[r²SCAN+rVV10] clean GaP(001)-2×4 with heterodimers, reaction Sb(CH3)3(g) → Sb(CH3)2* + CH3* (dissociative adsorption; Sb(CH3)2 goes to the P atom and CH3 to the Ga atom) at the two atoms of one dimer (bare Ga and bare P), cell area 2.36 nm² (remark: this method missed its lab check on barriers): reaction barrier with respect to the adsorbed initial state = 1.61 eV, barrier height measured from the separated reactants = 0.65 eV, reverse activation barrier Ea,r = 1.86 eV
[r²SCAN+rVV10] H-terminated Si₀.₅Ge₀.₅(100)-(2×1) with one H per dimer atom, etch step (*Ge)2(*SiH)Ge• + XeF2(g) → (*Ge)2(*SiH)GeF + XeF(g) (the dangling bond taking F from XeF2), cell area 1.22 nm² (remark: this method missed its lab check on barriers; no saddle was found; one random arrangement of the alloy; semilocal DFT tends to lower or remove radicals' barriers; the barrier from the intact adsorbed state is unknown): activation energy relative to the start of the reaction path = 0.00 eV
[rev-vdW-DF2] the reaction C2H5* → C2H4* + H* on Hf/N-terminated HfN(100) (remark: not checked against measurements): reaction energy with each species adsorbed separately = 0.37 eV
[rev-vdW-DF2] reaction Ir(EtCp)(cod)* → Ir(cyclo[CCH2CH2CHCHCH2CH2CH])(EtCp)* + H* on Ir(100), cod: 1,5-cyclooctadiene: d(C–H) at the transition state for the bond being cleaved = 1.57 Å, rigid-slab imaginary frequency at the first-order saddle point, given as a positive number = 947 cm⁻¹, Q_ads^TS (Bader, net) = 0.29 e, zero-point energy correction to the forward activation energy = -0.19 eV
[B3LYP-D4/C-PCM] the second intermediate in the aqueous cleavage of the Si-O bond of Si(OH)3-OGe(OH)3 (a cluster model of SiGe's oxide) by HF with HCl, 3 further explicit waters, etchant at 1 mol/L, its parts already together, associative path; at this point: adduct: silicon–oxygen separation along the bond to the leaving group = 1.900 Å, new Si–F bond length = 1.680 Å, angle between the newly formed bond and the leaving-group bond = 177 degrees
[DFT-HSE06] rutile SnO2 (space group P42/mnm), Ga on Sn's site next to a vacancy of O, charge +2, spin 1/2, about Cs symmetry, nucleus: Sn with 6 O at 2.04 to 2.08 Å, 4.7 Å from the atom with the most spin (remark: the isotropic part lacks core polarization): isotropic ¹¹⁹Sn hyperfine coupling constant A_iso = 10.6 MHz, axial component b of the tin-119 hyperfine tensor (A∥ = A_iso + 2b) = 0.32 MHz
[TASK] a Ga vacancy near the interface of pseudomorphic Al0.5Ga0.5N on GaN(0001), 4.1 Å into the Al0.5Ga0.5N from interface 1, the Ga face, (0001), of GaN against Al0.5Ga0.5N, at a site bonded to 4 N (remark: one site in one model; one charge is only metastable; a broken-symmetry spin state; the same calculation in HSE06 missed its lab check): +1/0 CTL relative to the GaN VBM = -0.01 eV
[r²SCAN+rVV10] Ga_Mo in free-standing monolayer 2H-MoTe₂ (remark: not checked against measurements): formation energy when neutral (from solid Ga and bcc Mo) = 2.86 eV
[binary-encounter-Bethe (BEB) theory on Hartree-Fock orbitals with an ωB97M-V threshold] gaseous AsH2(hmds), name: (bis(trimethylsilyl)amino)arsine (remark: not checked against measurements): total ionisation cross section σ_ion for 70 eV electrons = 29.8 Å², total ionisation cross section σ_ion for 100 eV electrons = 28.6 Å², total ionisation cross section σ_ion for 200 eV electrons = 22.2 Å², total ionisation cross section σ_ion for 500 eV electrons = 12.8 Å², total ionisation cross section σ_ion for 1000 eV electrons = 7.66 Å²
[r²SCAN molecular dynamics] bare W(110), one impact of a neutral 25 eV Xe atom, incident along the normal, aimed at a point 0.1 Å from the highest W atom, on a line that passes 0.10 Å from W at the top and 1.48 Å from W 2.1 Å below the top, slab at 0 K, depths below the host's highest atom, negative above it (remark: one trajectory, not a mean): projectile nearest-neighbour distance after 1.3 fs = 4.67 Å, projectile nearest-neighbour distance after 11.6 fs = 4.05 Å, projectile nearest-neighbour distance after 22.3 fs = 3.40 Å, projectile nearest-neighbour distance after 33 fs = 2.75 Å, projectile nearest-neighbour distance after 44.1 fs = 2.11 Å, projectile nearest-neighbour distance after 54.9 fs = 1.82 Å
[ωB97M-V//r²SCAN+rVV10] α-cristobalite SiO₂(101) with 4.9 Q3 silanols (single Si-OH) per nm², reaction O-Co(C5H5)* + iPrOH → O-Co(OiPr)* + CpH (co-reactant's ligand exchange; following O-H* + CoCp2 → O-Co(C5H5)* + CpH; the grafted Co is bonded to one O and one OH of the surface), 1.63 nm² supercell (remark: r2SCAN+rVV10 missed its lab check on barriers; a second program differs on some of this step's energies; the reference surface isn't in its lowest form; the reference surface relaxed to a lower form): energy barrier measured from the adsorbed state = 1.24 eV, ETS − E(separated reactants) = 0.26 eV, reverse barrier height with respect to an intermediate = 0.76 eV, overall energy barrier including desorption (largest rise from any state to a later one) = 1.49 eV
[optB88-vdW//rev-vdW-DF2] dissociation of CH₃CH₂CH₂CH₃* into CH₃CH₂CH₂CH₂* and H* on the Si-terminated TiSi(210) surface (lattice parameters b < c < a) (remark: not checked against measurements): reaction energy with each species adsorbed separately = 0.46 eV
[HSE06-D3(BJ)//r²SCAN+rVV10] otherwise H-covered diamond(001)-2×1, reaction PH2* → PH* + H* (decomposition of an adsorbed fragment; the group's H moves to a surface C atom that is bonded to its site) at the two atoms of one dimer (C-PH2 and bare C), 1.01 nm² supercell (remark: r2SCAN+rVV10 missed its lab check on barriers): activation barrier = 0.70 eV, reverse activation barrier Ea(rev) = 1.78 eV
[DFT-HSE06] diamond cubic Si (space group Fd-3m, #227), palladium–hydrogen complex (Pd_Si–Hᵢ), global-minimum configuration found for each charge state: (+1/0) level relative to the valence band maximum = 0.46 eV, rate of change with pressure of ET − EV for the (+1/0) level = 1 meV/GPa, pressure dependence of the (+1/0) level depth below EC, d(EC − ET)/dP = -18 meV/GPa
[DFT-PBEsol] Ca and Zr co-doped wurtzite AlN (16.7% and 16.7% of cation sites, respectively), Al₃₂Ca₈Zr₈N₄₈ SQS (one configuration), (0001) film strained biaxially by -2%, homogeneous +P to -P or reverse switching through the layered hexagonal structure (remark: not checked against measurements): barrier height for polarization switching = 383.9 meV per formula unit, relative energy of the reversed state (initial state = 0, dopants not redistributed) = -14.5 meV per formula unit, spontaneous polarization Ps (half the switched charge along c) = 121.9 μC/cm²
[PBEsol ΔSCF on r²SCAN+rVV10 geometries] hydroxylated monoclinic ZrO₂(-111) surface (4.5 bridging OH/nm²), Hf atom (in Cl2Hf; bonded to 2 Cl, and to 4 O of the surface) of the adsorbed product of the step O-H* + O-HfCl3* → (O)2HfCl2* + HCl (earlier: HfCl4 binds at O-H and loses Cl as HCl), θ = 0.75 nm⁻² (remark: not checked against measurements; the product may have lower forms; less sure for a transition metal in a compound): ΔEB(Hf 4f7/2) relative to Hf bound to 4 Cl in HfCl₄(g) = -3.72 eV
[r²SCAN-D4/SMD//B3LYP-D4] the aqueous cleavage of the Ge-Si bond of Ge(OH)2-Si on an edge of a ten-atom cage cut from silicon and capped with H, as on a (100) face, with Si elsewhere (a cluster model of SiGe) by water, 3 further explicit waters, in pure water, direct path with no adduct (remark: this method missed its lab check): ΔGRC relative to isolated reactants (T = 25 °C) = 2.0 kJ mol⁻¹, Gibbs energy with respect to the infinitely separated reactants of the intermediate with the bond cleaved and a new group attached to the centre at 25 °C = 115.6 kJ mol⁻¹, Gibbs free energy of the second transition state (H transfer) relative to the separated reactants at 25 °C = 113.4 kJ mol⁻¹, relative free energy of the product complex (PC) at 25 °C, with the sum of the isolated reactants set to zero = 13.0 kJ mol⁻¹
[optB88-vdW on rev-vdW-DF2 geometries] pristine RuO₂(110), ordered monolayer of the phosphonic acid C6H7O3P (R-PO(OH)2 → RPO3H* + H*, R = phenyl, H* on a surface anion), molecular coverage 2.55 nm⁻², 1 per periodic cell (remark: not checked against measurements; r2SCAN+rVV10's magnetism here may be an artefact; without spin, though the layer may be magnetic): reaction energy per molecule relative to the uncoated surface and gas-phase molecules (negative = favorable) = -4.02 eV
[r²SCAN molecular dynamics] O-modified TiN(100) (N → 2 O, 5.6 per nm²), initially bare, recoil ejection of Ti from the surface, kick along the outward normal to the Ti atom, which has 1 Ti-N and 4 Ti-O bonds to the surface and is outermost, 0.71 nm² cell at 0 K, one trajectory after a recoil of 14.67 eV: vertical rise Δz of Ti at 7.14 fs = 0.54 Å, vertical rise Δz of Ti at 14.86 fs = 1.07 Å, vertical rise Δz of Ti at 22.29 fs = 1.52 Å, vertical rise Δz of Ti at 33.24 fs = 2.04 Å, vertical rise Δz of Ti at 46.69 fs = 2.58 Å, vertical rise Δz of Ti at 59.98 fs = 3.02 Å
[HSE06 ΔSCF on r²SCAN geometries] amorphous In-Ga-Zn-O (In:Ga:Zn = 1:3:6), hydroxyl's O at interstitial H (charge -1; with two electrons trapped on metals) (remark: a learned potential made the glass; without the cell's charged background, about 0.2 eV higher per unit of positive charge; some sites may ionize in a larger cell; some sites include a lasting rearrangement of the glass; most sites are probably less stable than at charge +1): O 1s XPS binding-energy shift from the element's mean in the defect-free film (32-site average) = 0.87 eV, O 1s binding energy minus its mean over O atoms in the defect-free film, lowest of 32 sites = -0.16 eV, Eb(O 1s, highest of 32 sites) − Eb(O 1s, defect-free film mean) = 2.14 eV, average O 1s binding energy of the 7 sites bonded to 1 Ga and 1 Zn minus the average for O in the defect-free film = 0.90 eV, average O 1s binding energy of the 9 sites bonded to 1 Ga and 2 Zn minus the average for O in the defect-free film = 1.23 eV, average O 1s binding energy of the 3 sites bonded to 1 In and 2 Zn minus the average for O in the defect-free film = 0.84 eV
[DFT-r2SCAN] Ga₂O₃ in the amorphous state, O atom (neighbours Ga at 1.83 Å (which has 4 O), Ga at 1.87 Å (4 O), Ga at 1.91 Å (5 O); 3.2 Å from the defect) at an O vacancy (charge +2; the missing O was bonded to 3 Ga; nearest metals Ga at 1.8 Å, Ga at 2.1 Å, Ga at 2.4 Å, Ga at 2.8 Å and Ga at 3.3 Å) (remark: not checked against measurements; a learned potential made the glass; the structure isn't a minimum in HSE06; includes a lasting rearrangement of the glass; without the cell's charged background, about 0.2 eV higher per unit of positive charge; with the core hole its sign may differ): initial-state ΔBE(O 1s) vs. the O mean in the defect-free film = 0.53 eV, ΔEB(O 1s, initial state) with respect to the same site in the defect-free cell = 0.98 eV
[DD-r²SCAN] zinc blende GaAs, tellurium–hydrogen complex (Te_As–Hᵢ), global-minimum configuration found for each charge state (remark: the pair may not be bound): lowest principal value of the elastic dipole tensor for q = +2, EF = E_VBM (positive = expansive) = 11.4 eV, median eigenvalue of Pij for q = +2 and EF = Ev (positive = lattice expansion) = 12.1 eV, maximum eigenvalue of the elastic dipole tensor Pij for q = +2 and EF = E_VBM (positive = expansive) = 15.4 eV
[DFT-HSE06] monoclinic HfO₂, scandium–lithium complex (Sc_Hf–Liᵢ), charge +1, spin 1/2, about C1 symmetry, nucleus: O with 3 Hf at 2.03 to 2.18 Å, 2.79 Å from the atom with the most spin: isotropic ¹⁷O HFCC = -6.66 MHz, anisotropic ¹⁷O hyperfine coupling constant b (A∥ = a + 2b) = -6.34 MHz, net spin within the atom's Voronoi cell = 0.035 electrons, Ns↑ − Ns↓ in the atom's PAW sphere = 0.001 electrons, p-orbital spin population in the atom's PAW sphere = 0.032 electrons
[PBEsol with a finer k-mesh on r²SCAN+rVV10 geometries] a shorted capacitor of polar (Pca21) Hf0.5Zr0.5O2 (111) between Rh(111) electrodes, 6 cation planes thick, ordered alloy, fcc Rh strained to fit the film, abrupt single-domain model, polarization counted from cubic fluorite, with 1/2 O added for each outermost cation at its top interface, polarized toward the top interface (remark: the same calculation in HSE06 missed its lab check): electron barrier height for polarization directed away from the interface = 1.91 eV, electron barrier height for polarization directed toward the interface = 2.48 eV, depth of the valence-band maximum below the electrode Fermi level (P away from the interface) = 2.12 eV, hole barrier height for polarization directed toward the interface = 1.55 eV